Calculated properties

alpha-BiI in C2/m, started as C2/m (form 2) by PBE+D3(BJ) → energy per atom referenced to form 1 in space group C2/m 0.040 meV/atom
Hf$_{4}$CN$_{3}$ in C2/m, initial space group C2/m, form 2 by r2SCAN+rVV10 (remark: doubtful: it includes the strain energy of another functional's geometry) → energy per atom referenced to form 1 in space group C2/m -6.35 meV/atom